Calculated properties

| formula | space group | method | remark | formation enthalpy [eV/atom] |
|---|---|---|---|---|
| tetragonal Ag9InSnSb | P4mm | PBE+D3(BJ) | doubtful: it includes the strain energy of another functional's geometry | 0.00 |
| Sr2ZrTiO6 | P4/mmm | DFT (PBE) | doubtful: it includes the strain energy of another functional's geometry | -3.16 |